DFT results

crystal, case, method, remark, wall energy [mJ/m²], barrier for the whole wall to move one step (with oxygen staying in its cation tetrahedron) [mJ/m²], change in polarization across the wall (with oxygen staying in its cation tetrahedron) [μC/cm²]
180° domain wall of (100) orientation in ZrO2 in its polar orthorhombic Pca2_1 structure, "with the tetragonal pattern kept and the polar layers in register, strained across the polar axis by -3% along a and 0% along b", PBEsol, not checked against measurements, 170, 48.5, 116.7